Calculated properties

* cubic iron pernitride in #205: DFT (r2SCAN) density 5.73 g/cm³, energy above competing phases 376 meV/atom, cohesive energy 4.48 eV/atom, states at Fermi level 0.46 per eV per atom